DFT results

Q: What does r2SCAN+rVV10 give for initially clean Cu(100) after adsorption of 11.8 Br atoms per nm² (1.01 nm² cell) (remark: a rebuilt layer, which a real surface needn't reach; this method missed its lab check on level shifts)?
A: The WF is 5.98 eV and the work-function difference, modified minus unmodified surface is 1.39 eV.

Q: What does RPBE on rescaled r2SCAN geometries give for a freestanding 0.64-nm-diameter nanowire oriented along the [0001] direction of ruthenium in P6₃/mmc, no. 194 (10 atoms per repeat) (remark: this method missed its lab check on elements' work functions)?
A: The work function Φ is 4.24 eV.

Task: estimate the rev-vdW-DF2 result for acetylacetonate adsorbed on Mo(111) (1.2 nm² cell, acac: acetylacetonate) (remark: a forced packing, past saturation).
Answer: work function at an adsorbate density of 5.0 nm⁻² 4.33 eV and adsorbate Bader charge, averaged over the adlayer, at 5.0 adsorbates/nm² -0.98 e

Task: estimate the rev-vdW-DF2//r2SCAN+rVV10 result for initially clean Ir(111) after adsorption of 7.9 Br atoms per nm² (0.76 nm² cell) (remark: r2SCAN+rVV10 missed its lab check on level shifts).
Answer: WF 5.41 eV and work-function difference, modified minus unmodified surface -0.36 eV

Q: What does r2SCAN+rVV10 give for pseudomorphic Ir/V(110) (2 monolayers) (remark: the slab's magnetism may be an artefact)?
A: The WF is 5.72 eV, the shortest bond from the contact layer to a substrate V atom is 2.53 Å, the q_Bader per atom (first layer) is -0.42 e, the top-layer spin magnetic moment per atom (Hirshfeld, absolute value) is 0.00 Bohr magnetons and the d-band center of the topmost atomic layer (E_F = 0) is -2.28 eV.

Q: What does rev-vdW-DF2//r2SCAN+rVV10 give for initially clean Pd(110) after adsorption of 14.0 Cl atoms per nm² (0.86 nm² cell) (remark: a rebuilt layer, which a real surface needn't reach; its electronic state is in doubt; r2SCAN+rVV10 missed its lab check on level shifts; r2SCAN+rVV10's magnetism here may be an artefact)?
A: The WF is 6.20 eV and the work-function difference, modified minus unmodified surface is 1.16 eV.

Q: What does rev-vdW-DF2 give for an adlayer of TiCp on Si-terminated TiSi(210) (axes b < c < a) (1.95 nm² cell)?
A: The work function at an adsorbate density of 0.5 nm⁻² is 4.23 eV, the adsorbate Bader charge, averaged over the adlayer, at 0.5 adsorbates/nm² is 0.56 e, the work function at an adsorbate density of 1.0 nm⁻² is 3.90 eV, the adsorbate Bader charge, averaged over the adlayer, at 1.0 adsorbates/nm² is 0.43 e, the work function at an adsorbate density of 1.5 nm⁻² is 3.74 eV and the adsorbate Bader charge, averaged over the adlayer, at 1.5 adsorbates/nm² is 0.44 e.

Q: What does r2SCAN+rVV10 give for pseudomorphic V on monolayer WS2 (2 monolayers)?
A: The WF is 3.47 eV, the shortest bond from the contact layer to a substrate S atom is 2.39 Å, the q_Bader per atom (first layer) is 0.47 e, the top-layer spin magnetic moment per atom (Hirshfeld, absolute value) is 2.63 Bohr magnetons and the d-band center of the topmost atomic layer (E_F = 0) is 0.77 eV.